trigonal Nd<sub>2</sub>O<sub>2</sub>Se (01-11)/tetragonal CdSiAs<sub>2</sub> (110) by r²SCAN+rVV10 with HSE06 band edges (remark: 4f levels left out) → valence offset (film less substrate) -0.88 eV, conduction offset (film less substrate) 0.65 eV
cubic CsH (110)/trigonal Li<sub>2</sub>ZrF<sub>6</sub> (10-10) by r²SCAN+rVV10 with HSE06 band edges → valence offset (film less substrate) 5.74 eV, conduction offset (film less substrate) -0.03 eV
cubic ZnSe (100)/chalcopyrite MgGeP<sub>2</sub> (001) by r²SCAN+rVV10 (remark: not checked against measurements) → valence offset (film less substrate) 0.18 eV, conduction offset (film less substrate) 0.27 eV
tetragonal CuGaTe<sub>2</sub> (110)/cubic CdSe (110) by HSE06 → valence offset (film less substrate) 1.20 eV